Calculated properties

Q: What does DFT (PBE) give for Al5 As6 Ga1 (Cm) ([100] axis strained uniaxially by +2%)?
A: The calculated minimum vertical band gap is 1.044 eV.

Q: What does DFT (PBEsol) give for Ba2 O6 Sn1 Ti1 (Amm2) ([100] axis strained uniaxially by +1.6%)?
A: The lattice parameter a is 8.172 Å, the unit cell dimension b is 5.743 Å, the unit cell dimension c is 5.762 Å, the ρ is 6.598 g/cm³, the average nearest-neighbor distance is 2.126 Å and the shortest Sn–X distance (X in the first shell) is 2.032 Å.